First-principles data

We ran GGA-PBEsol on Sr2FeTaO6(010) surface (space group P2_1/c, #14) (5.6 Å thin film) (remark: not the ground state) and found that its surface energy is 1.0 J/m².

We ran HSE on Fe2Co2Ni(100) surface (space group I4mm, #107) (3.7 Å thin film) (remark: doubtful: it includes the strain energy of another functional's geometry) and found that its surface energy is 2.1 J/m².